Simulation summary

| Compound | Functional | Remark | Result |
|---|---|---|---|
| TiN(001) on YTaO4(−111) (M′-fergusonite structure) | r2SCAN+rVV10 with HSE06 band edges | - | n-type Schottky barrier height 1.00 eV |
| PdTe on Si(001) | r2SCAN with HSE06 band edges | this method failed its lab check | n-type Schottky barrier height 0.59 eV; p-type Schottky barrier height 0.53 eV |
| Fm-3m HfC(100) on P41212 SiO2(001) | r2SCAN+rVV10 with HSE06 band edges | this method failed a lab check: a barrier's change between two metals on one substrate | n-type Schottky barrier height 3.32 eV; p-type Schottky barrier height 4.24 eV |
| RhO2 on AlN(0001) | r2SCAN with HSE06 band edges | this method failed its lab check | n-type Schottky barrier height 3.94 eV; p-type Schottky barrier height 1.67 eV |